compound; system; functional; remark; ¹⁷O quadrupole coupling constant (C_Q) [MHz]; EFG asymmetry parameter η
a-InGaZnO₄; O atom (bonded to 1 Ga and 2 Zn at 1.84 to 1.97 Å), defect-free, quenched sample 2; r2SCAN meta-GGA; "such values missed their lab check; a learned potential made the glass"; 5.93; 0.60